Simulation summary

Compound; Space group; Theory; Volume [Å³/atom]
titanium aluminum gallium oxide (TiAlGa2O6); R3, rhombohedral; MACE-MPA-0 (machine-learned potential); 9.9